Calculated properties

BiF8HgSb (Cm) | PBEsol (remark: doubtful: the cell and its end members may not have kept one structure) | HgBi2F8–HgSb2F8 mixing energy (C2/m endmembers as reference) 6.742 meV per atom